Computed values

AgTi2 (I4/mmm, No. 139) (+3% biaxial strain in the (001) plane, other dimensions held) was studied in PBE, where its density of states within about 0.2 eV of the Fermi energy equals 0.635 states/eV per atom, its mean carrier speed at the Fermi energy equals 3.417 10⁵ m/s, its E_strained − E_unstrained equals 20.89 meV per atom and its average of the two in-plane principal stresses (tension taken as positive) equals 6.065 GPa.

L12 Ga3Sc (Pm-3m, No. 221) (-2.25% biaxial strain in the (111) plane) was studied in PET-OMAD-S (machine-learned potential), where its E_strained − E_unstrained equals 7.741 meV per atom and its average of the two in-plane principal stresses (tension taken as positive) equals -3.701 GPa.

Within rSCAN, W3In (Fm-3m, No. 225) is found to have a density of states within about 0.4 eV of the Fermi energy of 0.736 states/eV per atom.

Within PET-OMat-S (machine-learned potential), PtRuZrSi2 (I-4m2, No. 119) is found to have a bulk modulus K of 186 GPa.

Al2CuPt (P4/mmm, No. 123) was studied in PBEsol, where its a-axis length equals 4.076 Å, its c lattice constant equals 3.288 Å, its density ρ equals 9.499 g cm⁻³ and its mean distance to the closest neighbouring atom equals 2.619 Å.

Within PBEsol, NaHF2 (I4/mcm, No. 140) is found to have a lowest q = 0 optical phonon frequency ν_opt (minus sign if imaginary) of 98.16 cm-1.

Within PBEsol on HSE06 bands + SOC, AlBPSb (P3m1, No. 156) is found to have a 300 K electron mobility averaged over x, y and z of 637.3 cm²/Vs, an in-plane (basal) electron mobility at 300 K of 566.8 cm²/Vs, a c-axis electron mobility at 300 K of 778.4 cm²/Vs, a direction-averaged hole drift mobility at 300 K of 1207 cm²/Vs, a hole drift mobility μp (⊥ c, T = 300 K) of 1583 cm²/Vs and a c-axis hole mobility at 300 K of 454.1 cm²/Vs.

Within r2SCAN, V2CN (P-6m2) is found to have a lowest q = 0 optical phonon frequency ν_opt (minus sign if imaginary) of 301.8 cm-1, a phonon-limited in-plane resistivity ρab at 300 K of 28.77 μΩ-cm, a phonon contribution to the c-axis resistivity at 300 K of 7.802 μΩ-cm, a dimensionless electron–phonon coupling λel-ph of 0.478 and an electronic MFP λe (T = 300 K) of 5.640 nm.